Formula  Space group  Method  Result
Cu6Al2B  Fm-3m  PET-MAD-S 1.6 (machine-learned potential)  G_Hill 14.04 GPa; Hill-averaged Young's modulus 40.76 GPa; elastic stiffness constant C11 206.6 GPa; elastic stiffness constant C12 104.7 GPa; elastic stiffness constant C44 3.52 GPa; ν (Hill average) 0.451
Sr₄PtAu  P4/mmm, tetragonal  PET-OMat-S (machine-learned potential)  G_Hill 12.25 GPa; Hill-averaged Young's modulus 32.44 GPa; elastic stiffness constant C11 46.08 GPa; elastic stiffness constant C12 33.35 GPa; elastic stiffness constant C13 13.02 GPa; elastic stiffness constant C33 65.78 GPa